First-principles data

SrFeIrO6 (P312); r2SCAN+U; vibrational free energy (50 K): 64 meV/atom; vibrational free energy (100 K): 62 meV/atom; vibrational free energy (200 K): 52 meV/atom; vibrational free energy (298 K): 33 meV/atom; vibrational free energy (600 K): -58 meV/atom; vibrational free energy (1000 K): -235 meV/atom